Calculated properties

## Cd$_{2}$Zn$_{2}$S$_{3}$Se in #156, +0.5% biaxial strain in the (0001) plane
Stillinger-Weber (force field) results
remark: without LO-TO splitting
top optical phonon: 443 cm-1